{"compound": "WSi2C3", "space_group": "P3m1", "system": "neutral C vacancy (next to 3 Si and 1 W), 24-atom cell, from the pure elements", "method": "PBEsol", "ΔEf [eV]": 1.69}
{"compound": "ordered ZnS0.5Se0.5", "space_group": "Pm", "system": "neutral sulfur vacancy (site 2 of 4), 32-atom cell, from the pure elements", "method": "r2SCAN+D4", "remark": "doubtful: it includes the strain energy of another functional's geometry", "ΔEf [eV]": 4.36}
{"compound": "CaZn4Ge3", "space_group": "P4/mmm", "system": "neutral Ca vacancy, 32-atom cell, from the pure elements", "method": "PBEsol", "ΔEf [eV]": 2.30}
{"compound": "ordered PtNiGe0.5Si0.5", "space_group": "P4mm", "system": "neutral silicon vacancy, 24-atom cell, from the pure elements", "method": "r2SCAN", "ΔEf [eV]": 2.97}
{"compound": "CaLaPt4", "space_group": "F-43m", "system": "neutral platinum vacancy, 24-atom cell, from the pure elements", "method": "LDA", "remark": "doubtful: it includes the strain energy of another functional's geometry", "ΔEf [eV]": 2.82}
{"compound": "Hf10PtSb5", "space_group": "C2", "system": "neutral Sb vacancy (next to 10 Hf), 32-atom cell, from the pure elements", "method": "PET-OMat-S (machine-learned potential)", "ΔEf [eV]": 3.41}
{"compound": "Y2Rh3Cu", "space_group": "R-3m", "system": "neutral copper vacancy, 24-atom cell, from the pure elements", "method": "r2SCAN+rVV10", "ΔEf [eV]": 2.04}
{"compound": "Ge7Si2C3", "space_group": "Cm", "system": "neutral silicon antisite on the germanium site (site 4 of 7), 36-atom cell, from the pure elements", "method": "PET-OMAD-S (machine-learned potential)", "ΔEf [eV]": -0.56}
{"compound": "Hf4GeSi", "space_group": "I422", "system": "neutral Hf vacancy, 24-atom cell, from the pure elements", "method": "vdW-DF-cx", "remark": "doubtful: it includes the strain energy of another functional's geometry", "ΔEf [eV]": 4.47}
{"compound": "PbTiO3", "space_group": "P21/m", "system": "neutral oxygen vacancy (1-fold site), 30-atom cell, from the pure elements", "method": "LDA", "remark": "doubtful: it includes the strain energy of another functional's geometry", "ΔEf [eV]": 5.13}
{"compound": "Ta2Sn3Se10", "space_group": "P-3m1", "system": "neutral interstitial lithium, 45-atom cell, from the pure elements", "method": "LDA", "remark": "doubtful: it includes the strain energy of another functional's geometry", "ΔEf [eV]": -1.74}
{"compound": "Sc3Zr", "space_group": "C2/m", "system": "neutral interstitial nitrogen, 32-atom cell, Sc-rich", "method": "r2SCAN", "ΔEf [eV]": -4.04}
{"compound": "Zr4InN2", "space_group": "Cmcm", "system": "neutral nitrogen vacancy, 28-atom cell, from the pure elements", "method": "r2SCAN", "ΔEf [eV]": 4.29}
{"compound": "ordered Mg2Sn1.5Ge1.5O8", "space_group": "P3m1", "system": "neutral oxygen vacancy (next to 2 Ge and 1 Mg), 26-atom cell, from the pure elements", "method": "PBEsol", "ΔEf [eV]": 4.09}
{"compound": "BaPt2InSn", "space_group": "P-1", "system": "neutral tin antisite on the indium site, 30-atom cell, from the pure elements", "method": "rev-vdW-DF2", "remark": "doubtful: it includes the strain energy of another functional's geometry", "ΔEf [eV]": -0.11}
{"compound": "MgCd4Zn2Te7", "space_group": "Imm2", "system": "neutral tellurium self-interstitial, 28-atom cell, from the pure elements", "method": "WC", "remark": "doubtful: it includes the strain energy of another functional's geometry", "ΔEf [eV]": 1.67}